First-principles data

formula & space group & case & functional & remark & result \\
\hline
Al3Cu4W & No. 123 & - & SOGGA & - & density of states within about 0.2 eV of the Fermi energy 0.246 states/eV per atom \\
Al3CoRhIr & No. 99 & Ag replacing Ir, 1 in every 4 substituted & vdW-DF-cx & - & density of states within about 0.4 eV of the Fermi energy 0.375 states/eV per atom; spin polarisation near the Fermi level 9.23 %; net spin magnetisation per cell 1.997 μB; largest local magnetic moment (spin contribution) 0.526 μB \\
HfZrN2O & I4mm & (100) surface, 6.0 Å film & DFT-PBEsol & - & valence band maximum below the vacuum level 4.65 eV \\
AlGaBeSe4 & No. 82 & Pb replacing Al, 1 in every 8 substituted & DFT-HSE06 & - & energy of substitution 2.71 eV \\
epsilon-In2S3 & - & (10-10) surface, thickness t = 5.7 Å & r²SCAN+D4 & - & electron affinity χ 4.44 eV \\
BiIn & No. 129 & Zr replacing In, 1 in every 16 substituted & DFT-PBEsol & - & energy of substitution 0.09 eV \\
W3MoGe4Si4 & P4mm & neutral Ge vacancy (next to 1 Mo, 5 Si and 4 W), 48-atom cell & DFT-r2SCAN & - & average outward displacement of the defect's nearest neighbors -0.064 Å; maximum host-atom displacement Δr_max 0.243 Å \\
IrLa4Se2S & No. 10 & neutral S on the Se site (site 2 of 2), 32-atom cell, chemical potentials of the pure elements & PET-MAD-S 1.6 (machine-learned potential) & - & formation energy -0.16 eV \\
RuZn4 & I4/m & (110) surface, 13.2 Å film & DFT-PBEsol & - & density of states within about 0.2 eV of the Fermi energy 0.398 states/eV per atom \\
InOsCa2O6 & No. 14 & Al replacing In, 1 in every 4 substituted & SevenNet-0+D3(BJ) (machine-learned potential) & not the ground state & energy of substitution -3.15 eV \\
AuNiPdMn & No. 119 & Pt replacing Ni, 1 in every 8 substituted & DFT-r2SCAN & doubtful & density of states within about 0.4 eV of the Fermi energy 0.647 states/eV per atom; spin polarisation near the Fermi level -8.26 %; net spin magnetisation per cell 0.870 μB; largest local magnetic moment (spin contribution) 4.193 μB \\
Zn5HgSe2Te4 & No. 143 & - & HSE12 & - & theoretical maximum bandgap in the neighbourhood of the Fermi energy 1.835 eV; theoretical electronic gap between occupied and empty levels 1.835 eV \\
Sc6GeTe5 & No. 12 & - & DFT-HSE06 & - & formation enthalpy -1.28 eV/atom \\
AlGaInP3 & No. 36 & (110) surface, thickness t = 3.9 Å & HISS & - & theoretical VBM–CBM gap 3.29 eV \\
Fe5AlSi4 & P4/mmm & (101) surface, 10.8 Å film & DFT-r2SCAN & doubtful & vacuum work function 4.46 eV \\
Zr3Sr2O8 & No. 12 & (110) surface, thickness t = 5.6 Å & DFT (LDA) & - & electron affinity χ 1.83 eV \\